Simulation summary

| compound | symmetry | system | functional | remark | A_iso(⁶⁹Ga) [MHz] | ⁶⁹Ga anisotropic hyperfine parameter b (A∥ = a + 2b) [MHz] |
|---|---|---|---|---|---|---|
| GaN (gallium(III) nitride) | - | Cd on the Ga site next to Mg on the Ga site, charge -1, spin 1/2, about Cs symmetry, nucleus: Ga with 4 N at 1.92 to 1.97 Å, 4.43 Å from the atom with the most spin, mean of 2 alike | hybrid DFT (HSE06) | the isotropic part lacks core polarization | -8.89 | 0.96 |
| beta-Ga2O3 | C2/m | Ca on Ga's site next to interstitial H, charge +1, spin 1/2, on the Ga site with 6 O at a mean 2.00 Å, about C1 symmetry, nucleus: Ga with 6 O at 1.94 to 2.07 Å, 2.07 Å from the atom with the most spin | hybrid DFT (HSE06) | the isotropic part lacks core polarization | -43.0 | -0.52 |